formula; symmetry; system; theory; volume per atom [Å³/atom]
O10SSeSn2; C2, monoclinic; at 1.5 GPa; HSE06 hybrid DFT; 13.6